Relaxed structures from a DFT study of SiH2I2 adsorbed on Si-terminated tetragonal WSi2(112) precovered with 4.8 CH3 per nm²

They can include metastable forms and reference structures, such as a clean host or a free molecule. Learned potentials proposed many of the starting structures, and made any amorphous part.

A slab (C6H20I2Si61W24), relaxed in rev-vdW-DF2 with the first 48 atoms held:
113
Lattice="12.8777 0 0 -3.2607 9.6582 0 0 0 27.5" pbc="T T F"
Si 3.079 3.092 6
Si 9.518 3.092 6
Si -0.154 6.311 6
Si 6.285 6.311 6
Si 3.051 9.531 6
Si 9.49 9.531 6
Si 5.51 2.3 6.67
Si 11.949 2.3 6.67
Si 2.276 5.519 6.67
Si 8.715 5.519 6.67
Si -0.957 8.739 6.67
Si 5.482 8.739 6.67
W 1.479 1.485 7.322
W 7.918 1.485 7.322
W 4.685 4.705 7.322
W 11.124 4.705 7.322
W 1.451 7.924 7.322
W 7.89 7.924 7.322
Si 3.887 0.671 7.973
Si 10.326 0.671 7.973
Si 0.654 3.89 7.973
Si 7.093 3.89 7.973
Si 3.86 7.109 7.973
Si 10.299 7.109 7.973
Si 3.085 3.098 8.643
Si 9.524 3.098 8.643
Si -0.148 6.317 8.643
Si 6.29 6.317 8.643
Si 3.057 9.537 8.643
Si 9.496 9.537 8.643
W 5.493 2.283 9.294
W 11.932 2.283 9.294
W 2.26 5.503 9.294
W 8.699 5.503 9.294
W -0.973 8.722 9.294
W 5.465 8.722 9.294
Si 1.462 1.468 9.946
Si 7.901 1.468 9.946
Si 4.668 4.688 9.946
Si 11.107 4.688 9.946
Si 1.435 7.907 9.946
Si 7.874 7.907 9.946
Si 3.893 0.676 10.616
Si 10.332 0.676 10.616
Si 0.66 3.896 10.616
Si 7.099 3.896 10.616
Si 3.866 7.115 10.616
Si 10.304 7.115 10.616
W 3.086 3.1 11.259
W 9.524 3.1 11.258
W -0.148 6.32 11.258
W 6.291 6.32 11.259
W 3.058 9.539 11.258
W 9.497 9.539 11.262
Si 5.509 2.302 11.887
Si 11.949 2.299 11.887
Si 2.276 5.521 11.887
Si 8.714 5.522 11.889
Si -0.959 8.741 11.887
Si 5.482 8.739 11.889
Si 1.453 1.462 12.801
Si 7.893 1.462 12.79
Si 4.66 4.682 12.793
Si 11.097 4.682 12.789
Si 1.426 7.901 12.792
Si 7.865 7.902 12.8
W 3.908 0.691 13.137
W 10.344 0.692 13.142
W 0.673 3.912 13.137
W 7.111 3.909 13.138
W 3.878 7.129 13.138
W 10.318 7.128 13.142
Si 3.045 3.06 13.871
Si 9.479 3.061 13.869
Si -0.188 6.277 13.87
Si 6.249 6.278 13.871
Si 3.017 9.498 13.87
Si 9.456 9.5 13.881
Si 5.558 2.343 14.51
Si 11.964 2.38 14.503
Si 2.318 5.569 14.51
Si 8.761 5.561 14.51
Si -0.892 8.768 14.502
Si 5.512 8.796 14.51
C 5.552 2.332 16.413
C 11.947 2.423 16.406
C 8.734 5.532 16.411
C 2.302 5.561 16.413
C -0.856 8.755 16.405
C 5.488 8.77 16.411
H -1.14 3.452 16.742
H 0.172 8.546 16.746
H 2.123 0.094 16.78
H 8.554 0.126 16.794
H 4.825 1.613 16.817
H 11.186 1.749 16.826
H 0.066 2.142 16.784
H 6.56 2.073 16.778
H 5.308 3.341 16.783
H 1.578 4.837 16.814
H 8.042 4.771 16.8
H 3.308 5.312 16.785
H 9.747 5.33 16.794
H 8.426 6.521 16.787
H 2.046 6.569 16.78
H -1.532 7.995 16.824
H 4.724 8.082 16.802
H 6.477 8.456 16.782
H 8.867 8.93 17.462
H 0.645 0.652 18.947
Si 9.21 9.266 18.871
I 10.452 0.462 19.974
I 10.049 7.239 19.968

A slab (C6H20I2Si61W24), relaxed in rev-vdW-DF2 with the first 48 atoms held:
113
Lattice="12.8777 0 0 -3.2607 9.6582 0 0 0 27.5" pbc="T T F"
Si 3.079 3.092 6
Si 9.518 3.092 6
Si -0.154 6.311 6
Si 6.285 6.311 6
Si 3.051 9.531 6
Si 9.49 9.531 6
Si 5.51 2.3 6.67
Si 11.949 2.3 6.67
Si 2.276 5.519 6.67
Si 8.715 5.519 6.67
Si -0.957 8.739 6.67
Si 5.482 8.739 6.67
W 1.479 1.485 7.322
W 7.918 1.485 7.322
W 4.685 4.705 7.322
W 11.124 4.705 7.322
W 1.451 7.924 7.322
W 7.89 7.924 7.322
Si 3.887 0.671 7.973
Si 10.326 0.671 7.973
Si 0.654 3.89 7.973
Si 7.093 3.89 7.973
Si 3.86 7.109 7.973
Si 10.299 7.109 7.973
Si 3.085 3.098 8.643
Si 9.524 3.098 8.643
Si -0.148 6.317 8.643
Si 6.29 6.317 8.643
Si 3.057 9.537 8.643
Si 9.496 9.537 8.643
W 5.493 2.283 9.294
W 11.932 2.283 9.294
W 2.26 5.503 9.294
W 8.699 5.503 9.294
W -0.973 8.722 9.294
W 5.465 8.722 9.294
Si 1.462 1.468 9.946
Si 7.901 1.468 9.946
Si 4.668 4.688 9.946
Si 11.107 4.688 9.946
Si 1.435 7.907 9.946
Si 7.874 7.907 9.946
Si 3.893 0.676 10.616
Si 10.332 0.676 10.616
Si 0.66 3.896 10.616
Si 7.099 3.896 10.616
Si 3.866 7.115 10.616
Si 10.304 7.115 10.616
W 3.086 3.1 11.259
W 9.525 3.1 11.258
W -0.147 6.319 11.259
W 6.291 6.319 11.261
W 3.058 9.539 11.257
W 9.497 9.539 11.26
Si 5.509 2.301 11.888
Si 11.948 2.301 11.888
Si 2.276 5.52 11.888
Si 8.713 5.522 11.887
Si -0.958 8.74 11.888
Si 5.483 8.738 11.888
Si 1.454 1.462 12.793
Si 7.891 1.462 12.79
Si 4.66 4.683 12.796
Si 11.098 4.681 12.793
Si 1.426 7.901 12.79
Si 7.864 7.901 12.802
W 3.906 0.691 13.139
W 10.345 0.692 13.138
W 0.673 3.91 13.141
W 7.112 3.909 13.139
W 3.877 7.131 13.139
W 10.319 7.129 13.138
Si 3.045 3.06 13.871
Si 9.484 3.057 13.87
Si -0.188 6.279 13.872
Si 6.249 6.281 13.879
Si 3.011 9.5 13.867
Si 9.456 9.497 13.873
Si 11.99 2.348 14.509
Si 5.547 2.355 14.51
Si 2.314 5.574 14.509
Si 8.773 5.551 14.501
Si -0.91 8.784 14.509
Si 5.489 8.824 14.505
C 5.54 2.338 16.413
C 11.971 2.337 16.415
C 8.791 5.532 16.402
C 2.318 5.557 16.414
C -0.911 8.776 16.412
C 5.45 8.854 16.403
H 8.525 0.228 16.744
H 2.104 0.127 16.781
H 4.801 1.63 16.816
H 11.232 1.625 16.81
H 0.096 2.065 16.785
H 6.543 2.061 16.779
H 11.736 3.349 16.784
H 5.316 3.351 16.786
H 1.589 4.841 16.821
H 8.082 4.799 16.814
H 3.328 5.286 16.764
H 9.81 5.296 16.751
H 8.532 6.539 16.769
H 2.088 6.567 16.791
H -1.636 8.058 16.822
H 4.672 8.192 16.81
H 0.098 8.521 16.774
H 6.428 8.54 16.798
I 5.722 5.888 19.221
I 8.614 8.773 19.179
H 8.929 5.572 19.591
Si 7.931 6.576 20.04
H 7.861 6.669 21.52

A slab (C6H20I2Si61W24), relaxed in rev-vdW-DF2 with the first 48 atoms held:
113
Lattice="12.8777 0 0 -3.2607 9.6582 0 0 0 27.5" pbc="T T F"
Si 3.079 3.092 6
Si 9.518 3.092 6
Si -0.154 6.311 6
Si 6.285 6.311 6
Si 3.051 9.531 6
Si 9.49 9.531 6
Si 5.51 2.3 6.67
Si 11.949 2.3 6.67
Si 2.276 5.519 6.67
Si 8.715 5.519 6.67
Si -0.957 8.739 6.67
Si 5.482 8.739 6.67
W 1.479 1.485 7.322
W 7.918 1.485 7.322
W 4.685 4.705 7.322
W 11.124 4.705 7.322
W 1.451 7.924 7.322
W 7.89 7.924 7.322
Si 3.887 0.671 7.973
Si 10.326 0.671 7.973
Si 0.654 3.89 7.973
Si 7.093 3.89 7.973
Si 3.86 7.109 7.973
Si 10.299 7.109 7.973
Si 3.085 3.098 8.643
Si 9.524 3.098 8.643
Si -0.148 6.317 8.643
Si 6.29 6.317 8.643
Si 3.057 9.537 8.643
Si 9.496 9.537 8.643
W 5.493 2.283 9.294
W 11.932 2.283 9.294
W 2.26 5.503 9.294
W 8.699 5.503 9.294
W -0.973 8.722 9.294
W 5.465 8.722 9.294
Si 1.462 1.468 9.946
Si 7.901 1.468 9.946
Si 4.668 4.688 9.946
Si 11.107 4.688 9.946
Si 1.435 7.907 9.946
Si 7.874 7.907 9.946
Si 3.893 0.676 10.616
Si 10.332 0.676 10.616
Si 0.66 3.896 10.616
Si 7.099 3.896 10.616
Si 3.866 7.115 10.616
Si 10.304 7.115 10.616
W 3.086 3.1 11.257
W 9.525 3.1 11.259
W -0.147 6.319 11.262
W 6.292 6.319 11.258
W 3.058 9.539 11.258
W 9.497 9.539 11.258
Si 5.509 2.301 11.888
Si 11.947 2.303 11.889
Si 2.274 5.522 11.886
Si 8.716 5.52 11.888
Si -0.956 8.738 11.888
Si 5.482 8.74 11.887
Si 1.453 1.461 12.788
Si 7.893 1.462 12.793
Si 4.659 4.68 12.791
Si 11.099 4.683 12.802
Si 1.426 7.9 12.801
Si 7.865 7.901 12.791
W 3.906 0.691 13.138
W 10.345 0.69 13.139
W 0.675 3.908 13.142
W 7.111 3.91 13.139
W 3.881 7.13 13.136
W 10.316 7.131 13.139
Si 3.048 3.053 13.868
Si 9.482 3.06 13.872
Si -0.186 6.278 13.881
Si 6.249 6.28 13.87
Si 3.018 9.497 13.87
Si 9.454 9.499 13.87
Si 5.561 2.34 14.511
Si 12.001 2.335 14.51
Si 2.365 5.53 14.499
Si 8.739 5.585 14.507
Si -0.93 8.803 14.508
Si 5.526 8.787 14.51
C 5.545 2.328 16.414
C 11.966 2.324 16.414
C 2.419 5.506 16.4
C 8.728 5.577 16.407
C -0.963 8.832 16.409
C 5.513 8.775 16.413
H 2.066 0.196 16.75
H 3.461 5.358 16.729
H 8.539 0.129 16.782
H 11.307 1.537 16.81
H 4.831 1.593 16.814
H 6.555 2.091 16.785
H 0.108 2.175 16.804
H 5.277 3.331 16.784
H 11.602 3.303 16.767
H 1.795 4.699 16.812
H 7.983 4.879 16.814
H 9.726 5.288 16.774
H 2.078 6.477 16.794
H 8.516 6.593 16.779
H -1.712 8.138 16.819
H 4.777 8.064 16.816
H 6.516 8.506 16.783
H 0.031 8.566 16.802
H -0.657 5.756 17.493
Si -0.327 5.444 18.911
H 0.557 4.256 19.025
I 0.843 7.372 19.878
I 10.462 4.959 20.099

A slab (C6H20I2Si61W24), relaxed in rev-vdW-DF2 with the first 48 atoms held:
113
Lattice="12.8777 0 0 -3.2607 9.6582 0 0 0 27.5" pbc="T T F"
Si 3.079 3.092 6
Si 9.518 3.092 6
Si -0.154 6.311 6
Si 6.285 6.311 6
Si 3.051 9.531 6
Si 9.49 9.531 6
Si 5.51 2.3 6.67
Si 11.949 2.3 6.67
Si 2.276 5.519 6.67
Si 8.715 5.519 6.67
Si -0.957 8.739 6.67
Si 5.482 8.739 6.67
W 1.479 1.485 7.322
W 7.918 1.485 7.322
W 4.685 4.705 7.322
W 11.124 4.705 7.322
W 1.451 7.924 7.322
W 7.89 7.924 7.322
Si 3.887 0.671 7.973
Si 10.326 0.671 7.973
Si 0.654 3.89 7.973
Si 7.093 3.89 7.973
Si 3.86 7.109 7.973
Si 10.299 7.109 7.973
Si 3.085 3.098 8.643
Si 9.524 3.098 8.643
Si -0.148 6.317 8.643
Si 6.29 6.317 8.643
Si 3.057 9.537 8.643
Si 9.496 9.537 8.643
W 5.493 2.283 9.294
W 11.932 2.283 9.294
W 2.26 5.503 9.294
W 8.699 5.503 9.294
W -0.973 8.722 9.294
W 5.465 8.722 9.294
Si 1.462 1.468 9.946
Si 7.901 1.468 9.946
Si 4.668 4.688 9.946
Si 11.107 4.688 9.946
Si 1.435 7.907 9.946
Si 7.874 7.907 9.946
Si 3.893 0.676 10.616
Si 10.332 0.676 10.616
Si 0.66 3.896 10.616
Si 7.099 3.896 10.616
Si 3.866 7.115 10.616
Si 10.304 7.115 10.616
W 3.086 3.1 11.259
W 9.524 3.1 11.258
W -0.148 6.32 11.258
W 6.291 6.32 11.258
W 3.058 9.538 11.258
W 9.497 9.538 11.262
Si 5.509 2.301 11.887
Si 11.949 2.299 11.887
Si 2.276 5.521 11.887
Si 8.714 5.522 11.889
Si -0.959 8.741 11.887
Si 5.483 8.739 11.889
Si 1.453 1.462 12.801
Si 7.892 1.462 12.79
Si 4.659 4.682 12.793
Si 11.097 4.681 12.789
Si 1.426 7.901 12.792
Si 7.865 7.902 12.8
W 3.908 0.691 13.137
W 10.344 0.692 13.141
W 0.673 3.912 13.137
W 7.111 3.909 13.138
W 3.878 7.129 13.139
W 10.318 7.128 13.142
Si 3.046 3.058 13.871
Si 9.48 3.061 13.869
Si -0.186 6.275 13.87
Si 6.249 6.277 13.871
Si 3.018 9.498 13.87
Si 9.456 9.499 13.88
Si 5.558 2.342 14.51
Si 11.97 2.375 14.502
Si 2.323 5.564 14.51
Si 8.762 5.559 14.51
Si -0.888 8.764 14.502
Si 5.513 8.795 14.51
C 5.554 2.327 16.413
C 11.957 2.417 16.405
C 8.734 5.529 16.41
C 2.309 5.554 16.413
C -0.857 8.754 16.405
C 5.494 8.767 16.411
H -1.123 3.446 16.744
H 0.165 8.527 16.75
H 2.138 0.098 16.778
H 8.606 0.13 16.798
H 4.81 1.625 16.816
H 11.195 1.745 16.827
H 6.555 2.041 16.775
H 0.076 2.13 16.779
H 5.336 3.341 16.787
H 1.571 4.844 16.814
H 8.03 4.777 16.797
H 3.311 5.282 16.782
H 9.743 5.31 16.794
H 8.442 6.522 16.787
H 2.077 6.566 16.783
H -1.548 8.006 16.823
H 4.704 8.111 16.804
H 6.471 8.41 16.776
H 8.865 8.925 17.465
H 0.662 0.633 18.947
Si 9.213 9.259 18.873
I 10.469 0.482 19.978
I 10.032 7.225 19.973
